an O vacancy near the interface of amorphous Al2O3 on β-Ga2O3(-201), 6.0 Å into the β-Ga2O3 from interface 1
functional: HSE06 hybrid DFT
remark: one site in one model; shallow levels aren't counted
preferred charge state for Fermi level at VBM (β-Ga₂O₃): 2 e
favoured charge state q at EF = E_CBM of β-Ga₂O₃: 0.00 e